DFT results

NiAl5Si2P8 (I-4m2) by GGA-PBEsol -> bulk modulus B0 94 GPa
rhombohedral La2CuGaO6 (R32, rhombohedral) by r2SCAN+U -> bulk modulus B0 178 GPa
rhombohedral Ba2Si(BF4)2F6 (R3, rhombohedral) by r²SCAN -> bulk modulus B0 36 GPa
tetragonal Ti4O4N (I4/m, tetragonal) by r²SCAN -> bulk modulus B0 221 GPa
tetragonal Cr6PdGa4 (P4/mmm, tetragonal) by GGA-PBEsol -> bulk modulus B0 184 GPa
tetragonal CdAl2SnAs4 (I-42m, tetragonal) by r2SCAN+rVV10 -> bulk modulus B0 67 GPa
YIrTe (F-43m) by r2SCAN+rVV10 -> bulk modulus B0 119 GPa
orthorhombic Ba3Nb16O23 (Cmmm, orthorhombic) by r²SCAN -> bulk modulus B0 195 GPa
tetragonal Fe2Co4NiBe (P4/mmm, tetragonal) by r²SCAN -> bulk modulus B0 194 GPa
tetragonal BaSr2PbO (P4/mmm, tetragonal) by r2SCAN+rVV10 -> bulk modulus B0 45 GPa
rhombohedral AcCoNi2 (R-3m, rhombohedral) by GGA-PBEsol -> bulk modulus B0 93 GPa
YB3O6 (I-42d) by r2SCAN+rVV10 -> bulk modulus B0 169 GPa
Fe5Al4 (I4/mmm) by r²SCAN -> bulk modulus B0 137 GPa
orthorhombic BeSiN2 (Pmc21, orthorhombic) by r²SCAN -> bulk modulus B0 243 GPa
rhombohedral ZnWN2 (R3m, rhombohedral) by r²SCAN -> bulk modulus B0 288 GPa
Na3MgTaO5 (P-1) by r2SCAN+rVV10 -> bulk modulus B0 106 GPa